Simulation summary

The Re_Hf defect in monoclinic HfO₂ [P2₁/c, No. 14] (net spin 1 μB at charge +2 and 2 μB at charge +1) was studied in HSE06, where its transition level above valence band (+2/+1) equals 1.85 eV and its transition level below conduction band (+2/+1) equals 3.87 eV. Within HSE06, the Au_Si defect in 4H-SiC (on the 2b site with 4 C neighbours at a mean 1.89 Å) (remark: spin-orbit coupling matters here, and is left out; less sure for a partly filled d or f shell; a charge may not be stable; the host's gap may be too narrow) is found to have a transition level above valence band (+2/+1) of 0.03 eV and a transition level below conduction band (+2/+1) of 3.10 eV. Within r2SCAN, the Hg_Zr defect in baddeleyite (ZrO₂) (net spin 0 μB at charge +2 and 1 μB at charge +1) (remark: the host itself traps this carrier about as well; this method missed its lab check) is found to have a transition level above valence band (+2/+1) of 0.11 eV and a transition level below conduction band (+2/+1) of 4.04 eV. Within r²SCAN with HSE06 band edges + a polaron self-interaction correction, the Be_Al defect in wurtzite AlN [P6₃mc, No. 186] (remark: the host's gap may be too narrow; this method missed its lab check) is found to have a transition level above valence band (0/-1) of 1.28 eV and a transition level below conduction band (0/-1) of 4.32 eV. CO on Se's site in free-standing monolayer 2H-WSe2 was studied in rev-vdW-DF2 (remark: such values missed their lab check), where its transition level above valence band (-1/-2) equals 2.04 eV, its transition level below conduction band (-1/-2) equals -0.44 eV and its transition level relative to the vacuum level (-1/-2) equals -3.27 eV. Within DD-r²SCAN, Pt on Si's site next to interstitial Na in diamond cubic Si [Fd-3m] (net spin 1 μB at charge +2 and 0 μB at charge +1) (remark: the spin is unsure; the pair isn't bound at some charges) is found to have a transition level above valence band (+2/+1) of 0.03 eV and a transition level below conduction band (+2/+1) of 1.12 eV. Within r²SCAN+rVV10 with spin–orbit coupling, an adatom of H on free-standing monolayer 2H-WTe2 (remark: the same atoms are lower as another defect; such values missed their lab check) is found to have a transition level above valence band (+1/0) of 0.43 eV, a transition level below conduction band (+1/0) of 0.43 eV, a transition level relative to the vacuum level (+1/0) of -4.16 eV, a transition level above valence band (0/-1) of 0.90 eV, a transition level below conduction band (0/-1) of -0.04 eV and a transition level relative to the vacuum level (0/-1) of -3.69 eV. The Cu_Ga defect in 3C-GaP was studied in r²SCAN with HSE06 band edges (remark: less sure for a partly filled d or f shell; this method missed its lab check), where its transition level above valence band (-1/-2) equals 1.02 eV and its transition level below conduction band (-1/-2) equals 1.24 eV. Within HSE06, interstitial B in AlSb [F-43m] (remark: a lower state may be missing; the guest may have taken a host atom's site; spin-orbit coupling matters here, and is left out; this method missed its lab check) is found to have a transition level above valence band (+1/-1) of 0.92 eV and a transition level below conduction band (+1/-1) of 0.84 eV. O at an interstitial site in amorphous In-Ga-Zn oxide (In:Ga:Zn = 1:2:1 at. ratio) (at a site where it rests at charge 0 as a peroxide ion, with O bonded to Zn at 2.00 Å, Zn at 2.03 Å, Zn at 2.14 Å, and O bonded to Ga at 2.03 Å) was studied in r2SCAN (remark: a learned potential made the glass; not checked against measurements, and a related check on crystals missed; one site in one model), where its transition level above valence band (0/-2) equals 0.84 eV. Within r²SCAN+rVV10 with spin–orbit coupling, Ge on In's site beside a vacancy of Se in free-standing monolayer InSe (remark: such values missed their lab check) is found to have a transition level above valence band (0/-1) of 1.39 eV, a transition level below conduction band (0/-1) of 0.65 eV and a transition level relative to the vacuum level (0/-1) of -4.85 eV. Within DD-RSH-CAM, the S_O defect in alpha-quartz SiO₂ [P3₂21, No. 154] (remark: the host's gap may be too wide) is found to have a transition level above valence band (+1/0) of 3.49 eV and a transition level below conduction band (+1/0) of 7.43 eV. an added Cd atom in a-SiCN:H (H content 39 at.%) (mean over cells' lowest sites) was studied in PBEsol on r²SCAN geometries (remark: not checked against measurements; the glass is a bond-switching model), where its transition level above valence band (+2/0) equals 0.63 eV. Within DD-r²SCAN, the C_N–P_Si center in beta-Si₃N₄ [P6₃/m, No. 176] (in its lowest form at each charge) (remark: its two charges lie on unlike sites or axes; not checked against measurements) is found to have a transition level above valence band (+1/0) of 1.62 eV, a pressure coefficient of the transition level's height above the valence band (+1/0) of -6 meV/GPa and a pressure coefficient of the transition level's depth below the conduction band (+1/0) of 20 meV/GPa. The Fe_Mg defect in cubic MgO [Fm-3m, No. 225] (in its lowest form at each charge) was studied in r2SCAN (remark: not checked against measurements), where its transition level above valence band (0/-1) equals 5.06 eV, its pressure coefficient of the transition level's height above the valence band (0/-1) equals 18 meV/GPa and its pressure coefficient of the transition level's depth below the conduction band (0/-1) equals 43 meV/GPa. The Ga_Al defect in monoclinic Al₇BN₈ [Cm, No. 8] (an ordered alloy, on the 4b site with 4 N neighbours at a mean 1.90 Å) was studied in G0W0@r²SCAN + r²SCAN relaxation energies (remark: a charge may not be stable; the host's gap may be too narrow; not converged with the cell's size; not checked against measurements), where its transition level above valence band (+2/+1) equals 1.12 eV. Within rev-vdW-DF2, isolated Bi adatom on an unsupported 1T-PtS₂ monolayer (remark: depends on the cell's size; such values missed their lab check) is found to have a transition level above valence band (+1/0) of 0.40 eV, a transition level below conduction band (+1/0) of 1.36 eV and a transition level relative to the vacuum level (+1/0) of -6.16 eV. The F_O defect in ferroelectric LiTaO₃ was studied in DD-RSH-CAM (remark: this method missed its lab check), where its transition level above valence band (+1/0) equals 5.94 eV and its transition level below conduction band (+1/0) equals 0.69 eV. Within r²SCAN+rVV10, Zr_W+V_S defect complex in free-standing 2H-WS₂ single layer (remark: depends on the cell's size; such values missed their lab check) is found to have a transition level above valence band (+1/0) of -0.22 eV, a transition level below conduction band (+1/0) of 2.20 eV and a transition level relative to the vacuum level (+1/0) of -6.18 eV. The Se_O defect in alpha-Al₂O₃ [R-3c, No. 167] was studied in G0W0@r²SCAN + r²SCAN relaxation energies (remark: an unsure finite-size correction; the host's gap may be too narrow; not converged with the cell's size; not checked against measurements), where its transition level above valence band (+5/+4) equals 1.60 eV. Within r2SCAN, the Hᵢ defect in zinc-blende BN (in its lowest form at each charge) (remark: not checked against measurements) is found to have a transition level above valence band (0/-1) of 3.43 eV, a pressure coefficient of the transition level's height above the valence band (0/-1) of -3 meV/GPa and a pressure coefficient of the transition level's depth below the conduction band (0/-1) of 7 meV/GPa. O on Cl's site in free-standing monolayer ZrNCl (β) was studied in HSE06 (remark: a charge is only barely stable; such values missed their lab check), where its transition level above valence band (+2/+1) equals 0.09 eV, its transition level below conduction band (+2/+1) equals 2.80 eV and its transition level relative to the vacuum level (+2/+1) equals -7.34 eV. Within DD-r²SCAN, Sb on C's site in C [Fd-3m] (net spin 0 μB at charge +1 and 1 μB at charge 0) is found to have a transition level above valence band (+1/0) of 5.29 eV and a transition level below conduction band (+1/0) of 0.29 eV. interstitially incorporated Cu in amorphous HfSiO₄ (mean over cells' lowest sites) was studied in PBEsol on r²SCAN geometries (remark: not checked against measurements; a learned potential made the glass), where its transition level above valence band (+2/+1) equals 0.74 eV. Fe on Ga's site in β-Ga2O3 [C2/m] (in its lowest form at each charge) was studied in DD-r²SCAN (remark: the spin is unsure; not checked against measurements), where its transition level above valence band (+1/0) equals 0.96 eV, its pressure coefficient of the transition level's height above the valence band (+1/0) equals 17 meV/GPa and its pressure coefficient of the transition level's depth below the conduction band (+1/0) equals 28 meV/GPa. The C_Zr defect in triclinic ordered Hf₀.₅Zr₀.₅O₂ [P-1, No. 2] (an ordered alloy) was studied in r²SCAN with HSE06 band edges + a polaron self-interaction correction (remark: the host's gap may be too narrow; the carriers probably lie mostly on the host's atoms), where its transition level above valence band (+1/0) equals 0.95 eV and its transition level below conduction band (+1/0) equals 4.43 eV. Mo on Si's site in Si2ON2 [Cmc21] was studied in r²SCAN with HSE06 band edges (remark: less sure for a partly filled d or f shell; the host's gap may be too narrow), where its transition level above valence band (+2/+1) equals 1.17 eV, its transition level below conduction band (+2/+1) equals 5.45 eV, its transition level above valence band (+1/0) equals 2.54 eV, its transition level below conduction band (+1/0) equals 4.07 eV, its transition level above valence band (0/-1) equals 4.97 eV and its transition level below conduction band (0/-1) equals 1.65 eV. interstitial Cl inside the layer in free-standing monolayer BiOCl was studied in r²SCAN+rVV10 with spin–orbit coupling (remark: the same atoms are lower as another defect; such values missed their lab check), where its transition level above valence band (+2/+1) equals -0.25 eV, its transition level below conduction band (+2/+1) equals 3.09 eV, its transition level relative to the vacuum level (+2/+1) equals -7.98 eV, its transition level above valence band (+1/0) equals 1.86 eV, its transition level below conduction band (+1/0) equals 0.99 eV and its transition level relative to the vacuum level (+1/0) equals -5.88 eV. The Sb_Mo defect in 2H-MoSe₂ [P6₃/mmc, No. 194] was studied in G0W0@r²SCAN + r²SCAN+rVV10 relaxation energies (remark: not converged with the cell's size; not checked against measurements), where its transition level above valence band (0/-1) equals 0.46 eV. The Siᵢ defect in orthorhombic Ta₃N₅ [Cmcm, No. 63] was studied in DD-RSH-CAM + a hydrogenic model with r²SCAN's band mass (remark: a lower state may be missing; this method missed its lab check), where its transition level above valence band (+4/+3) equals 2.24 eV, its transition level below conduction band (+4/+3) equals 0.06 eV, its transition level above valence band (+3/+2) equals 2.27 eV, its transition level below conduction band (+3/+2) equals 0.03 eV, its transition level above valence band (+2/+1) equals 2.29 eV and its transition level below conduction band (+2/+1) equals 0.01 eV. Within r²SCAN+rVV10 with HSE06 band edges, the Wᵢ defect in 2H-MoS₂ (remark: a lower state may be missing; spin-orbit coupling matters here, and is left out; less sure for a partly filled d or f shell; a charge may not be stable) is found to have a transition level above valence band (+1/0) of 1.03 eV, a transition level below conduction band (+1/0) of 0.45 eV, a transition level above valence band (0/-1) of 1.08 eV, a transition level below conduction band (0/-1) of 0.39 eV, a transition level above valence band (-1/-2) of 1.35 eV and a transition level below conduction band (-1/-2) of 0.13 eV. Within HSE06, interstitial Ni in Pb2ZrTiO6 [R3m] (remark: a lower state may be missing; less sure for a partly filled d or f shell; the host's gap is unsure; this method missed its lab check) is found to have a transition level above valence band (+4/+3) of 0.41 eV, a transition level below conduction band (+4/+3) of 3.52 eV, a transition level above valence band (+3/+2) of 1.00 eV, a transition level below conduction band (+3/+2) of 2.93 eV, a transition level above valence band (+2/+1) of 2.09 eV and a transition level below conduction band (+2/+1) of 1.84 eV.